Compound, Space group, Case, Method, Remark, Result
GaAl3AsSb3, P3m1, -, r2SCAN meta-GGA, -, volume per atom 28 Å³/atom
GaAlS3, R3c, -, DFT-LDA, -, lowest zone-center optical phonon frequency (negative if imaginary) 108.9 1/cm
GaB2N2P, I-4m2, -, DFT (PBEsol), doubtful, "direction-averaged optical dielectric constant 7.709; average lattice thermal conductivity at room temperature 48.06 W/(m K); lattice thermal conductivity perpendicular to the c axis at room temperature 57.44 W/(m K); c-axis lattice thermal conductivity at room temperature 29.30 W/(m K); isotopically pure lattice thermal conductivity κ_pure at room temperature, averaged over x, y and z 50.98 W/(m K); directionally averaged long-wavelength refractive index 2.776"
InSnSb, P3m1, -, OFR2, -, volume per atom 28 Å³/atom
CaCu2Zn2, I4/mmm, -, HSE06 hybrid DFT, -, volume per atom 18 Å³/atom
Ga3Al2BP6, P3m1, -, DFT (PBEsol), doubtful, direction-averaged optical dielectric constant 10.02; directionally averaged long-wavelength refractive index 3.165
TaNbAg3, Cmcm, -, r2SCAN meta-GGA, without LO-TO splitting, top zone-centre optical mode 198 1/cm
Na3LiH4, Pm-3m, -, DFT (PBEsol), -, bulk modulus B0 26 GPa
Mg2CoPtSb2, P-4m2, -, r2SCAN meta-GGA, -, crystallographic density Dx 7.784 g cm⁻³; mean nearest-neighbour (NN) spacing 2.598 Å; mean interatomic distance between cobalt and its 8 nearest neighbouring atoms 2.622 Å; mean interatomic distance between platinum and its 8 nearest neighbouring atoms 2.713 Å
Pb2C, I-4m2, -, DFT (PBEsol), -, lowest zone-center optical phonon frequency (negative if imaginary) 31.94 1/cm
TaAl, P213, -, DFT (PBEsol), -, volume per atom 17 Å³/atom
Zr6IrPd, I4/mmm, -, DFT (PBEsol), -, electronic density of states near the Fermi level (within about 0.2 eV) 0.886 states/eV per atom; Voigt–Reuss–Hill shear modulus 52.33 GPa; isotropic Young's modulus in the Voigt–Reuss–Hill (VRH) scheme 138.2 GPa; c11 196.1 GPa; c12 103.2 GPa; c13 102.9 GPa
Na2LiAg3C6, R32, -, DFT-LDA, -, volume per atom 18 Å³/atom
Y2ScInN4, Cmmm, -1% [010] uniaxial strain, optB88-vdW, -, strain energy 1.075 meV atom⁻¹; uniaxial stress σ (positive in tension) -2.447 GPa
aluminium niobate (AlNbO4), I-4m2, +2% biaxial strain parallel to (001), PET-OMat-S (machine-learned potential), -, strain energy 8.654 meV atom⁻¹; mean in-plane normal stress in the tension-positive convention 5.374 GPa
WZr2S3Se3, P3m1, -, rVV10, -, electronic density of states near the Fermi level (within about 0.2 eV) 0.257 states/eV per atom; Voigt–Reuss–Hill shear modulus 26.04 GPa; isotropic Young's modulus in the Voigt–Reuss–Hill (VRH) scheme 64.16 GPa; c11 120.9 GPa; c12 26.61 GPa; c13 12.96 GPa
MgCd, P4/mmm, -, HSE06 hybrid DFT, doubtful: it relaxed to a cell whose proportions differ from the given one's by over 8%, electronic density of states near the Fermi level (within about 0.2 eV) 0.309 states/eV per atom; mean Fermi speed 13.43 10⁵ m/s
CaRuRhP2, I-4m2, -, HSE06 hybrid DFT, -, calculated energy gap 0.0 eV
MoGa2Al, I4/mmm, -, HSE06 hybrid DFT, -, volume per atom 15 Å³/atom
Ti3Rh, Pm-3n, -, PBEsol+SOC, -, volume per atom 15 Å³/atom
FeAlGa, Fdd2, -, SevenNet-0 (machine-learned potential), -, Voigt–Reuss–Hill shear modulus 33.94 GPa; isotropic Young's modulus in the Voigt–Reuss–Hill (VRH) scheme 93.31 GPa; ω_max(Γ) of the simulation cell 327.5 1/cm; ΔE_mix vs. Fddd FeAl2 and Fddd FeGa2 -24.91 meV atom⁻¹; νH 0.375; longitudinal sound speed in the polycrystalline material 5.102 km/s
ScHf2N3, Immm, -, PET-MAD-S 1.6 (machine-learned potential), without LO-TO splitting, top zone-centre optical mode 527 1/cm
K2NaSbO4, I-4, -, DFT (PBEsol), -, ΔEf -1.6 eV per atom
NaCuC2, P4/mmm, -1% biaxial strain in the (110) plane, r2SCAN+D4, doubtful, direction-averaged optical dielectric constant 4.731; directionally averaged long-wavelength refractive index 2.175
InGa2NAs2, Cm, -, PET-OMAD-S (machine-learned potential), -, bulk modulus B0 80 GPa
Cd2SnGeBr8, P-1, -, r2SCAN+SOC, doubtful, directionally averaged hole effective mass (harmonic mean) 1.045 m_0
MoP2, Cmc21, -0.5% uniaxial strain along [100], DFT-LDA, -, electronic density of states near the Fermi level (within about 0.2 eV) 0.173 states/eV per atom
rock-salt titanium monocarbide, -, +1% [110] uniaxial strain, MEAM (force field), without LO-TO splitting, top zone-centre optical mode 702 1/cm
ScZn2, P6/mmm, -, BEEF-vdW, -, calculated energy gap 0.0 eV
SrCaAlGa, F-43m, -, OFR2, -, volume per atom 27 Å³/atom
RhP, Pnma, -, rev-vdW-DF2, -, volume per atom 14 Å³/atom
ScGa2, Cmcm, -, DFT (PBEsol), -, lowest zone-center optical phonon frequency (negative if imaginary) 58.32 1/cm